The (001) facet of Ba2SrWO6 (I4/m) (outermost layer SrWO4, subsurface O, from the bulk band edges) was studied in HSE06, where its electron affinity equals 1.82 eV.

A native Mo interstitial (Mo_i) in In2MoO6 (P4_2/mnm) (in the growth that favours it most) was studied in r²SCAN with HSE06 band edges (remark: further charges may be stable), where its formation energy with Fermi level in mid gap equals -5.24 eV.

Within r2SCAN, a random alloy of Cu2CdSi0.625Ge0.375S4 (Pmn21) is found to have a mean nearest neighbour distances (Si–S) of 2.15 Å and a mean nearest neighbour distances (Ge–S) of 2.24 Å.

A Na vacancy (V_Na) in orthorhombic carnegieite NaAlSiO4 (site 4a at 0.02 0.05 0) was studied in r²SCAN with HSE06 band edges (remark: further charges may be stable), where its unpaired electrons (charge 0) equals 1 and its unpaired electrons (charge -1) equals 0.00.

A Se vacancy (V_Se) in AgCu2PSe4 (I-42m) (in the growth that favours it most) was studied in r²SCAN with HSE06 band edges (remark: further charges may be stable), where its formation energy with Fermi level in mid gap equals 1.24 eV.

Within r²SCAN+rVV10 with HSE06 band edges, a Sb-for-Te substitution (Sb_Te) in tin monotelluride (SnTe) (Pnma) (in the growth that favours it most) is found to have a formation energy with Fermi level in mid gap of 0.39 eV.

The (11-20) facet of Ga2CrVO6 (R3) (outermost layer O, subsurface 2 O, from the bulk band edges) was studied in HSE06, where its electron affinity equals 3.70 eV.

Nd on Cd's site in MgCd4Se5 (I-4) was studied in r²SCAN+rVV10 with HSE06 band edges (remark: 4f levels left out), where its transition level above valence band (+1/0) equals 1.92 eV and its transition level below conduction band (+1/0) equals 0.02 eV.

A Te vacancy (Vac_Te) in Cu6NbVTe8 (P-42m) (site 4n at 0.25 0.25 0.37, in the growth that favours it most) was studied in r²SCAN+rVV10 with HSE06 band edges (remark: further charges may be stable), where its formation energy with Fermi level in mid gap equals 3.09 eV.

Within r²SCAN with HSE06 band edges, a S vacancy (V_S) in Cu2CdSiSe3S (Cm) (in the growth that favours it most) (remark: further charges may be stable) is found to have a formation energy with Fermi level at valence band top (charge +2) of 1.12 eV, a formation energy with Fermi level at valence band top (charge +1) of 2.02 eV, a formation energy with Fermi level at valence band top (charge 0) of 1.87 eV, a formation energy with Fermi level at valence band top (charge -1) of 3.54 eV and a formation energy with Fermi level at valence band top (charge -2) of 5.11 eV.

Within HSE06, the (210) facet of LaInF6 (Fm-3m) (outermost layer F, subsurface F, F, LaInF2 and F, from the bulk band edges) is found to have an ionization potential of 11.82 eV.

MgNi2O4 (I4_1/amd) was studied in r2SCAN, where its magnetisation equals 0.34 T and its spin polarisation at Fermi level equals 100 %.